r²SCAN run on Mg4RhAg3 (P4/mmm) finished: ħω_p (intraband, unscreened) = 6.30 eV, lowest unscreened intraband plasma energy over electric-field directions = 5.51 eV, lowest plasmon excitation energy = 8.28 eV, plasmonic FOM (−Re ε/Im ε) at 633 nm = 1.2, solar absorptance at zero transmittance = 23 %, T_vis of a 10 nm film = 31 %